Computed values

(1 3 0)-oriented Cr3TeSe2 surface (Cmcm)
functional: r2SCAN+rVV10
workfunction: 4.76 eV

MoAl5 (P6322), (10-10) surface
functional: r2SCAN
workfunction: 4.24 eV

SrCaNi2O4 (I4/mmm), (112) surface
functional: r2SCAN
workfunction: 4.36 eV

LiGeTe2 (R-3m), (10-17) surface
functional: r2SCAN+rVV10
workfunction: 5.11 eV

(11-22)-oriented TiHg2 surface (P6/mmm)
functional: r2SCAN+D4
workfunction: 3.91 eV

Ba3Sn4Ge2 (P-3m1), (10-13) surface
functional: r2SCAN
workfunction: 3.31 eV

(1 0 0)-oriented Mn3Cu2 surface (I4/mmm)
functional: r2SCAN
workfunction: 3.93 eV

(10-12)-oriented Au3Ga4Al2 surface (P-3m1)
functional: r2SCAN
workfunction: 4.49 eV

(10-11)-oriented TiNb3B8 surface (P6/mmm)
functional: r2SCAN
workfunction: 4.15 eV

(01-12)-oriented Ni4Pd surface (R-3m)
functional: r2SCAN+rVV10
workfunction: 4.81 eV

(2 0 1)-oriented Mg2Pd6Pt surface (P42/mnm)
functional: r2SCAN
workfunction: 4.57 eV

(1 1 0)-oriented WFe2CoP2 surface (Pmn21)
functional: r2SCAN
workfunction: 4.50 eV

(1 0 3)-oriented CaFe2Si2 surface (I4/mmm)
functional: r2SCAN
workfunction: 3.77 eV

(1 0 2)-oriented LiNiMo2N4 surface (Pbcm)
functional: PBEsol
workfunction: 4.13 eV

(0 1 2)-oriented ZrWN2 surface (Pnma)
functional: r2SCAN
workfunction: 3.26 eV

(2 1 1)-oriented Ti5VNi4 surface (P4/m)
functional: r2SCAN
workfunction: 4.09 eV

AuCd (P213), (201) surface
functional: r2SCAN
workfunction: 4.41 eV

(1 1 0)-oriented Ca2Ni2O5 surface (Pbam)
functional: r2SCAN
workfunction: 5.54 eV

(1 1 -2)-oriented Nb2VCrAs4 surface (P2/m)
functional: r2SCAN
workfunction: 4.46 eV

LiFe4N4 (P21/m), (011) surface
functional: r2SCAN
workfunction: 4.47 eV

KRu4O8 (I4/m), (130) surface
functional: r2SCAN
workfunction: 5.11 eV

Nb6Mn6ZnGaSi4 (C2/m), (010) surface
functional: r2SCAN
workfunction: 3.85 eV

(01-12)-oriented Sr2NiPd3 surface (R-3m), non-spin-polarized
functional: r2SCAN
workfunction: 2.99 eV

CmNi (Cmcm), (111) surface
functional: r2SCAN
workfunction: 3.21 eV

(2 0 1)-oriented Ca3CuNi2N3 surface (Cccm)
functional: PBEsol
workfunction: 3.22 eV

ScZr2O3 (P-62m), (10-11) surface
functional: r2SCAN
workfunction: 3.15 eV

Ni3Sn4 (C2/m), (510) surface, no spin
functional: r2SCAN
workfunction: 4.47 eV

(0 4 1)-oriented MnCo2B2 surface (Cmmm)
functional: r2SCAN
workfunction: 4.65 eV

(0 0 1)-oriented CaNi2Si2 surface (I4/mmm), non-spin-polarized
functional: r2SCAN
workfunction: 2.30 eV

(1 1 2)-oriented Hf3Se surface (Cmcm)
functional: r2SCAN
workfunction: 3.88 eV

(1 0 1)-oriented Na2MgPb surface (P4/nmm)
functional: r2SCAN
workfunction: 2.22 eV

(01-14)-oriented Na2Ti3N4 surface (P-3m1)
functional: r2SCAN
workfunction: 2.62 eV